Computed values

Q: What does r2SCAN+rVV10 give for a short-circuited Rh(111)/wurtzite AlN(0001)/Rh(111) capacitor (8 cation planes thick, fcc Rh strained to fit the film, abrupt single-domain model, at the interface that the polarization points away from) (remark: not checked against measurements)?
A: The density of atomic contacts across the interface between film-side N and electrode-side Rh is 12.0 per nm², the d_min(N_film–Rh_electrode) is 2.14 angstrom, the interatomic distance averaged over N(film)···Rh(electrode) contacts is 2.16 angstrom, the density of atomic contacts across the interface between film-side Al and electrode-side Rh is 12.0 per nm², the d_min(Al_film–Rh_electrode) is 2.74 angstrom and the interatomic distance averaged over Al(film)···Rh(electrode) contacts is 2.75 angstrom.